- a-Hf<sub>19.4</sub>Ta<sub>9.4</sub>Al<sub>3.6</sub>O<sub>67.6</sub>: r2SCAN+rVV10 (remark: a learned potential made the glass) phonon heat capacity C<sub>v</sub>(100 K) in the harmonic approximation 0.121 J/(g K), phonon heat capacity C<sub>v</sub>(150 K) in the harmonic approximation 0.180 J/(g K), phonon heat capacity C<sub>v</sub>(200 K) in the harmonic approximation 0.227 J/(g K), phonon heat capacity C<sub>v</sub>(250 K) in the harmonic approximation 0.263 J/(g K), phonon heat capacity C<sub>v</sub>(300 K) in the harmonic approximation 0.290 J/(g K), phonon heat capacity C<sub>v</sub>(400 K) in the harmonic approximation 0.326 J/(g K)
- amorphous Si92La8 oxynitride with 65% N: r2SCAN+rVV10 (remark: a learned potential made the glass) phonon heat capacity C<sub>v</sub>(500 K) in the harmonic approximation 0.826 J/(g K), phonon heat capacity C<sub>v</sub>(600 K) in the harmonic approximation 0.883 J/(g K)
- amorphous arsenic-tellurium-selenium-sulfur (16 at.% As, 10 at.% Te, 48 at.% Se and 26 at.% S): r2SCAN+rVV10 (remark: a learned potential made the glass) phonon heat capacity C<sub>v</sub>(500 K) in the harmonic approximation 0.343 J/(g K), phonon heat capacity C<sub>v</sub>(600 K) in the harmonic approximation 0.345 J/(g K)
- amorphous germanium-antimony-selenium (26 at.% Ge, 30 at.% Sb and 44 at.% Se): r2SCAN+rVV10 (remark: a learned potential made the glass) phonon heat capacity C<sub>v</sub>(100 K) in the harmonic approximation 0.204 J/(g K), phonon heat capacity C<sub>v</sub>(150 K) in the harmonic approximation 0.237 J/(g K), phonon heat capacity C<sub>v</sub>(200 K) in the harmonic approximation 0.253 J/(g K), phonon heat capacity C<sub>v</sub>(250 K) in the harmonic approximation 0.261 J/(g K), phonon heat capacity C<sub>v</sub>(300 K) in the harmonic approximation 0.265 J/(g K), phonon heat capacity C<sub>v</sub>(400 K) in the harmonic approximation 0.270 J/(g K)
- amorphous zirconium-hafnium-phosphorus alloy (53 at.% Zr, 34 at.% Hf and 13 at.% P): DFT (r2SCAN) (remark: a learned potential made the glass; some cells are partly ordered) phonon heat capacity C<sub>v</sub>(500 K) in the harmonic approximation 0.217 J/(g K), phonon heat capacity C<sub>v</sub>(600 K) in the harmonic approximation 0.218 J/(g K)
- amorphous germanium-selenium-sulfur (36 at.% Ge, 42 at.% Se and 22 at.% S): r2SCAN+rVV10 (remark: a learned potential made the glass) phonon heat capacity C<sub>v</sub>(100 K) in the harmonic approximation 0.230 J/(g K), phonon heat capacity C<sub>v</sub>(150 K) in the harmonic approximation 0.286 J/(g K), phonon heat capacity C<sub>v</sub>(200 K) in the harmonic approximation 0.318 J/(g K), phonon heat capacity C<sub>v</sub>(250 K) in the harmonic approximation 0.336 J/(g K), phonon heat capacity C<sub>v</sub>(300 K) in the harmonic approximation 0.347 J/(g K), phonon heat capacity C<sub>v</sub>(400 K) in the harmonic approximation 0.359 J/(g K)
- Ta–Al–O glass (18.6 at.% Ta, 14 at.% Al and 67.4 at.% O): r2SCAN+rVV10 (remark: a learned potential made the glass) phonon heat capacity C<sub>v</sub>(100 K) in the harmonic approximation 0.141 J/(g K), phonon heat capacity C<sub>v</sub>(150 K) in the harmonic approximation 0.217 J/(g K), phonon heat capacity C<sub>v</sub>(200 K) in the harmonic approximation 0.279 J/(g K), phonon heat capacity C<sub>v</sub>(250 K) in the harmonic approximation 0.327 J/(g K), phonon heat capacity C<sub>v</sub>(300 K) in the harmonic approximation 0.365 J/(g K), phonon heat capacity C<sub>v</sub>(400 K) in the harmonic approximation 0.416 J/(g K)
- amorphous Ge31Sb23As8Te38: r2SCAN+rVV10 (remark: a learned potential made the glass) phonon heat capacity C<sub>v</sub>(500 K) in the harmonic approximation 0.235 J/(g K), phonon heat capacity C<sub>v</sub>(600 K) in the harmonic approximation 0.235 J/(g K)